First-principles data

formula; case; theory; remark; highest occupied level of the slab's upper half (relative to vacuum) [eV]; lowest unoccupied level of the slab's upper half (relative to vacuum) [eV]
β-Si3N4(0001) with 6.0 NH2 and 6.0 NH per nm², after adsorbing 0.7 HF per nm²; 1.50 nm² cell; HSE06//r2SCAN+rVV10; -; -5.25; -0.72
initially bare hexagonal La2O3(0001), after replacing 3.3 O per nm² by 2 Br each; 1.20 nm² cell; r2SCAN+rVV10; a rebuilt layer, which a real surface needn't reach; -7.61; -3.86